Calculated properties

Crystal, Space group, System, Functional, Remark, Result
wurtzite AlN, P6_3mc, "complex formed by the N self-interstitial and Y replacing Al, charge -3, atom: Al with 5 N at 1.91 to 2.02 Å, 2.0 Å from the defect", r2SCAN ΔSCF, "such values missed their lab check, which had only other elements", core-level Al 2p binding-energy shift (relative to the perfect crystal) -1.74 eV; initial-state part of the Al 2p shift (relative to the perfect crystal) -1.61 eV; final-state (screening) part of the Al 2p shift (relative to the perfect crystal) -0.13 eV
Mo(110)–amorphous Al2O3–Mo(110) junction with O added at an areal density of 6.2 nm⁻², -, Al atom (bonded to 4 O at 1.76 to 2.04 Å and 1 N at 1.85 Å; bonded to the added N; 2.6 Å into the amorphous Al2O3 from the electrode's outer plane) at N on O's site (1.0 Å outside the electrode's outer plane) in a stack, r2SCAN ΔSCF, "atoms' shifts narrowly missed their lab check; one small model of the interface; the stack has a lower, rebuilt form; includes a wider rearrangement of the stack; atoms move off their sites; the frozen core made Al's shifts 12% off in test molecules", core-level Al 2p binding-energy shift (relative to the same atom without the defect) -0.39 eV
amorphous HfO2 film with Ti3AlC(001) top and bottom electrodes, -, Al atom (bonded to 1 O at 1.82 Å and 8 Ti at 2.70 to 3.16 Å; bonded to the added O; in the electrode's outer plane) at interstitial O (1.8 Å into the amorphous HfO2 from the electrode's outer plane) in a stack, LAK ΔSCF on r2SCAN geometries, atoms' shifts narrowly missed their lab check; one small model of the interface; the stack's own moments are left out; the frozen core made Al's shifts 12% off in test molecules, core-level Al 2p binding-energy shift (relative to the same atom without the defect) 0.78 eV
amorphous Al2O3 film on amorphous SiO2, -, Al atom (bonded to 3 O at 1.74 to 1.82 Å and 2 Al at 2.54 to 2.84 Å; 1.5 Å from the defect's centre; 4.3 Å into the amorphous Al2O3 from the interface) at an O vacancy (charge 0; 3.7 Å into the amorphous Al2O3 from the interface) in a stack, r2SCAN ΔSCF on HSE06 geometries, atoms' shifts narrowly missed their lab check; one small model of the interface; the frozen core made Al's shifts 12% off in test molecules, core-level Al 2p binding-energy shift (relative to the mean line inside the amorphous Al2O3 without the defect) -1.50 eV
amorphous Al2O3 film on amorphous InGaZn4O7, -, Al atom (bonded to 5 O at 1.76 to 1.90 Å; 4.6 Å from the defect's centre; 3.3 Å into the amorphous Al2O3 from the other interface) at an O vacancy with added H (charge +3; 3.7 Å into the amorphous Al2O3 from the interface) in a stack, r2SCAN ΔSCF on HSE06 geometries, atoms' shifts narrowly missed their lab check; one small model of the interface; includes a wider rearrangement of the stack; atoms move off their sites; the passivant doesn't stay bonded at the defect; a lower structure may be missing; the frozen core made Al's shifts 12% off in test molecules, core-level Al 2p binding-energy shift (relative to the same atom without the defect) 0.76 eV
HfZrO4, Pc, "Al on Hf's site next to W on Hf's site, polar orthorhombic phase, Hf and Zr in alternate (001) planes, charge +1, atom: Al with 6 O at 1.89 to 2.14 Å, part of the defect", PBEsol ΔSCF on r2SCAN geometries, "such values missed their lab check, which had only other elements", core-level Al 2p binding-energy shift (relative to Al on Hf's site at charge -1) 0.08 eV
amorphous Al2O3 between TiN(001) electrodes with 5.2 more O per nm², -, Al atom (bonded to 4 O at 1.70 to 1.79 Å; bonded to the added O; 2.8 Å into the amorphous Al2O3 from the electrode's outer plane) at interstitial O (1.7 Å into the amorphous Al2O3 from the electrode's outer plane) in a stack, r2SCAN ΔSCF, "atoms' shifts narrowly missed their lab check; one small model of the interface; the stack has a lower, rebuilt form; includes a wider rearrangement of the stack; atoms move off their sites; the frozen core made Al's shifts 12% off in test molecules", core-level Al 2p binding-energy shift (relative to the same atom without the defect) -0.87 eV
Al2O3 on Al0.25Ga0.75N(0001), -, Al atom (bonded to 5 O at 1.78 to 1.89 Å; 1.7 Å from the defect's centre; 4.2 Å into the amorphous Al2O3 from the interface at the Ga face (0001) of Al0.25Ga0.75N) at an O vacancy (charge +2; 2.7 Å into the amorphous Al2O3 from the interface at the Ga face (0001) of Al0.25Ga0.75N) in a stack, r2SCAN ΔSCF on HSE06 geometries, atoms' shifts narrowly missed their lab check; one small model of the interface; the glass has partly ordered; the frozen core made Al's shifts 12% off in test molecules, core-level Al 2p binding-energy shift (relative to the same atom without the defect) 1.46 eV
cubic Y2O3, Ia-3, "complex formed by an O vacancy and Al replacing Y, charge 0, on the Y site with 6 O at 2.25 to 2.33 Å, atom: Al with 3 O at 1.84 to 1.89 Å, part of the defect", PBEsol ΔSCF on r2SCAN geometries, "such values missed their lab check, which had only other elements", core-level Al 2p binding-energy shift (relative to Al on Y's site at charge 0) -0.90 eV
alpha-Al2O3, -, "complex formed by Zr replacing Al and C replacing O, charge -1, atom: Al with 1 C at 1.86 Å and 5 O at 1.88 to 2.06 Å, 1.9 Å from the defect", r2SCAN ΔSCF, "such values missed their lab check, which had only other elements", core-level Al 2p binding-energy shift (relative to the perfect crystal) -1.62 eV; initial-state part of the Al 2p shift (relative to the perfect crystal) -1.29 eV; final-state (screening) part of the Al 2p shift (relative to the perfect crystal) -0.33 eV
amorphous Al2O3 film on amorphous InGaZnO4, -, Al atom (bonded to 4 O at 1.70 to 1.79 Å; 2.1 Å from the defect's centre; 0.2 Å into the amorphous InGaZnO4 from the interface) at an O vacancy (charge +2; 0.2 Å into the amorphous InGaZnO4 from the interface) in a stack, PBEsol ΔSCF on HSE06 geometries, atoms' shifts narrowly missed their lab check; one small model of the interface; includes a wider rearrangement of the stack; the frozen core made Al's shifts 12% off in test molecules, core-level Al 2p binding-energy shift (relative to the same atom without the defect) 0.01 eV; initial-state part of the Al 2p shift (relative to the same atom without the defect) -0.06 eV; final-state (screening) part of the Al 2p shift (relative to the same atom without the defect) 0.07 eV